clean Ni(111) single-crystal surface, ordered monolayer of the carboxylic acid C12H24O2 (R-COOH → RCOO* + ½ H2, R = undecyl), 4.81 molecules per nm², 1 per cell / r2SCAN+rVV10 on rev-vdW-DF2 geometries (remark: this kind of calculation missed its lab check; such changes were mostly too negative) / work function shift relative to the uncoated surface: -1.34 eV
clean GaN(10-10), ordered monolayer of the carboxylic acid C12H24O2 (R-COOH → RCOO* + H*, R = undecyl, H* on a surface anion), 3.04 molecules per nm², 1 per cell / BEEF-vdW on rev-vdW-DF2 geometries (remark: this kind of calculation missed its lab check; such changes were mostly too negative) / work function shift relative to the uncoated surface, from the vacuum potential step in the absence of band bending: -1.07 eV
pristine (110) surface of rutile TiO2, ordered monolayer of the carboxylic acid C13H23F3O2 (R-COOH → RCOO* + H*, R = 12,12,12-trifluorododecyl, H* on a surface anion), 3.49 molecules per nm², 2 per cell / r2SCAN+rVV10 on rev-vdW-DF2 geometries (remark: this kind of calculation missed its lab check; sensitive to the slab's thickness; such changes were mostly too negative) / work function shift relative to the uncoated surface, from the vacuum potential step in the absence of band bending: -0.64 eV
clean Pt(111) single-crystal surface, ordered monolayer of the carboxylic acid C12H24O3 (R-COOH → RCOO* + ½ H2, R = 11-hydroxyundecyl), 4.28 molecules per nm², 2 per cell / rev-vdW-DF2 (remark: this kind of calculation missed its lab check; such changes were mostly too negative) / work function shift relative to the uncoated surface: -2.45 eV
clean Al(111) single-crystal surface, ordered monolayer of the phosphonic acid C2H7O3P (R-PO(OH)2 → RPO3H* + ½ H2, R = ethyl), 3.63 molecules per nm², 1 per cell / rev-vdW-DF2 (remark: this kind of calculation missed its lab check; such changes were mostly too negative; a thicker slab binds a little more weakly) / work function shift relative to the uncoated surface: -1.66 eV
clean Cu(100) single-crystal surface, ordered monolayer of C6H6O (R-OH → RO* + ½ H2, R = phenyl), 3.94 molecules per nm², 2 per cell / BEEF-vdW on rev-vdW-DF2 geometries (remark: this kind of calculation missed its lab check; such changes were mostly too negative) / work function shift relative to the uncoated surface: -0.37 eV
bare Ir(111), ordered monolayer of the thiol C7H8S (R-SH → RS* + ½ H2, R = benzyl), 4.49 molecules per nm², 2 per cell / optB88-vdW on rev-vdW-DF2 geometries (remark: this kind of calculation missed its lab check; such changes were mostly too negative; noisy by about 0.05 eV) / work function shift relative to the uncoated surface: -1.97 eV
bare β-Mo2N(001), ordered monolayer of the carboxylic acid C5H10O2 (R-COOH → RCOO* + ½ H2, R = butyl), 3.69 molecules per nm², 2 per cell / rev-vdW-DF2 (remark: this kind of calculation missed its lab check; r2SCAN+rVV10's magnetism here may be an artefact; such changes were mostly too negative) / work function shift relative to the uncoated surface: -1.04 eV
H-terminated Si(110) (one H per surface Si atom), ordered monolayer of the alkyne C6H10 (Si-H* + R-C≡CH → Si-CH=CHR*, R = butyl), 4.79 molecules per nm², 2 per cell / BEEF-vdW on rev-vdW-DF2 geometries (remark: this kind of calculation missed its lab check; such changes were mostly too negative) / work function shift relative to the uncoated surface, from the vacuum potential step in the absence of band bending: -1.07 eV
clean RuAl(110), ordered monolayer of the carboxylic acid C13H23F3O2 (R-COOH → RCOO* + ½ H2, R = 12,12,12-trifluorododecyl), 3.99 molecules per nm², 1 per cell / BEEF-vdW on rev-vdW-DF2 geometries (remark: this kind of calculation missed its lab check; r2SCAN+rVV10's magnetism here may be an artefact; such changes were mostly too negative) / work function shift relative to the uncoated surface: 0.26 eV
clean monoclinic ZrO2(-111), ordered monolayer of the carboxylic acid C7H5F9O2 (R-COOH → RCOO* + H*, R = 1H,1H,2H,2H-perfluorohexyl, H* on a surface anion), 3.38 molecules per nm², 3 per cell / optB88-vdW on rev-vdW-DF2 geometries (remark: this kind of calculation missed its lab check; such changes were mostly too negative) / work function shift relative to the uncoated surface, from the vacuum potential step in the absence of band bending: 0.17 eV
bare Ag(111), ordered monolayer of the phosphonic acid C6H6F9O3P (R-PO(OH)2 → RPO3H* + ½ H2, R = 1H,1H,2H,2H-perfluorohexyl), 3.47 molecules per nm², 1 per cell / r2SCAN+rVV10 on rev-vdW-DF2 geometries (remark: this kind of calculation missed its lab check; such changes were mostly too negative) / work function shift relative to the uncoated surface: 1.24 eV
bare Rh(111), ordered monolayer of the phosphonic acid C11H25O3P (R-PO(OH)2 → RPO3H* + ½ H2, R = undecyl), 3.22 molecules per nm², 1 per cell / rev-vdW-DF2 (remark: this kind of calculation missed its lab check; such changes were mostly too negative) / work function shift relative to the uncoated surface: -1.31 eV
bare La2O3(0001) in its hexagonal polymorph, ordered monolayer of the carboxylic acid C11H5F17O2 (R-COOH → RCOO* + H*, R = 1H,1H,2H,2H-perfluorodecyl, H* on a surface anion), 2.99 molecules per nm², 2 per cell / rev-vdW-DF2 (remark: this kind of calculation missed its lab check; such changes were mostly too negative; includes a rearrangement of the surface) / work function shift relative to the uncoated surface, from the vacuum potential step in the absence of band bending: -0.04 eV
clean Ru(0001) single-crystal surface, ordered monolayer of the phosphonic acid C12H27O3P (R-PO(OH)2 → RPO3H* + ½ H2, R = dodecyl), 4.54 molecules per nm², 2 per cell / rev-vdW-DF2 (remark: this kind of calculation missed its lab check; such changes were mostly too negative) / work function shift relative to the uncoated surface: -2.69 eV
bare α-Al2O3(1-102), ordered monolayer of the carboxylic acid C7H6O2 (R-COOH → RCOO* + H*, R = phenyl, H* on a surface anion), 2.74 molecules per nm², 2 per cell / BEEF-vdW on rev-vdW-DF2 geometries (remark: this kind of calculation missed its lab check; such changes were mostly too negative) / work function shift relative to the uncoated surface, from the vacuum potential step in the absence of band bending: -1.04 eV